GGA-PBEsol run on ordered Hf0.5Ti0.5O2 in P21, (001) slab, t_film = 10.2 Å finished: E_surf = 2.81 J/m2
PBE0+D4 run on In4Te2SeS in Pm, sheet, 2 layers finished: calculated VBM–CBM gap = 2.23 eV
GGA-PBEsol run on Ru2Fe4CoNi5 in I4mm finished: heat of formation = 0.04 eV per atom
GGA-PBE run on Si3C in R3m, (11-20) slab, t_film = 16.5 Å finished: D(E) averaged from about 0.2 eV below to about 0.2 eV above EF = 0.214 states/eV per atom
GGA-PBE run on PtS2 in P-3m1 (remark: doubtful: it includes the strain energy of another functional's geometry) finished: heat of formation = -0.33 eV per atom; vs lab value: formation enthalpy = -108.8 kJ/mol
GGA-PBE run on MoAs2 in C2/m, Ta incorporated on the Mo sublattice, 25% Ta doping finished: D(E) averaged from about 0.4 eV below to about 0.4 eV above EF = 0.423 states/eV per atom
LDA run on phenacite-type Ge3N4, (0001) slab, t_film = 7.8 Å (remark: doubtful: it includes the strain energy of another functional's geometry) finished: E_surf = 2.36 J/m2
GGA-PBEsol run on Mo6RuNi in Pm-3, Al incorporated on the Ni sublattice, 1 of 4 replaced finished: D(E) averaged from about 0.4 eV below to about 0.4 eV above EF = 1.062 states/eV per atom